First-principles data

We ran GAM on Bi3SbS4Te2 (Cm) (remark: doubtful: it includes the strain energy of another functional's geometry) and found that its ΔE_mix vs. R3m Bi2S2Te and R3m Sb2S2Te is -10.96 meV atom⁻¹.